First-principles data

Calculations on S on C's site next to S on C's site in 4H-SiC (P63mc) (4H polytype, charge 0, Cs symmetry) with HSE06 at r²SCAN's lattice yield a ⟨d(S–Si)⟩ over 3 Si neighbors of the defect S of 2.159 angstrom.